First-principles data

At the r²SCAN level, the (211) surface of Ba2LuSbO6 (Fm-3m) shows an E_surf of 1.61 J/m^2.
At the r²SCAN level, a (10-10)-oriented surface of hexagonal hafnium digermanide (HfGe₂) (P6₂22) shows an E_surf of 1.42 J/m^2.
According to r²SCAN+rVV10, a (0001)-oriented surface of trigonal Mo₂SeS₃ (P3m1) has an E_surf of 0.20 J/m^2.
According to r²SCAN+rVV10, a (001)-oriented surface of orthorhombic CaRhAs₂ (Pnma) has an E_surf of 1.06 J/m^2.
At the r²SCAN level, a (110)-oriented surface of orthorhombic Sc₄BiS₂ (Cmcm) shows an E_surf of 0.95 J/m^2.
According to r²SCAN, the (101) surface of La2NiN (Cmcm) (no spin) has an E_surf of 0.75 J/m^2.
At the r²SCAN level, a (01-13)-oriented surface of trigonal Mg₃Se₂S (P-3m1) shows an E_surf of 0.56 J/m^2.
At the r²SCAN level, a (310)-oriented surface of cubic strontia (SrO) (Pm-3m) (remark: perhaps lowered by a distortion) shows an E_surf of 0.69 J/m^2.